DFT results

- aqueous species Ce(C6H4O2)2(OH)(H2O)²⁻, roughly trigonal prismatic, doublet, ligand bound by 4 phenolic O; ligand, in any protonation state: catecholate: B3LYP-D4/C-PCM with no outer waters shortest bond length from Ce to the ligand's phenolic O 2.379 Å, longest bond length from Ce to the ligand's phenolic O 2.496 Å, bond length from Ce to hydroxide 2.320 Å, bond length from Ce to water 2.833 Å